DFT results

C3H2N2O3 [P21/c] by r2SCAN+rVV10 shifted to the HSE06 gap => refractive index at long wavelengths 1.68, electronic permittivity 2.81, refractive index at 589 nm 1.71, birefringence at long wavelengths 0.203, birefringence at 589 nm 0.222, Abbe number 30
TlAgBe2F6 [C2/c] by r2SCAN shifted to the HSE06 gap => refractive index at long wavelengths 1.60, electronic permittivity 2.56, refractive index at 589 nm 1.62, birefringence at long wavelengths 0.066, birefringence at 589 nm 0.075, Abbe number 41
Na3UNp2N6 [C2/m] by r2SCAN shifted to the HSE06 gap => refractive index at long wavelengths 3.39, electronic permittivity 11.5, refractive index at 589 nm 2.25, birefringence at long wavelengths 1.882, birefringence at 589 nm 0.341, onset of direct absorption at 1 per μm 0.79 eV
C8H12N2O8Zn [P21/c] by r2SCAN+rVV10 shifted to the HSE06 gap => refractive index at long wavelengths 1.73, electronic permittivity 3.00, refractive index at 589 nm 1.78, birefringence at long wavelengths 0.298, birefringence at 589 nm 0.332, Abbe number 21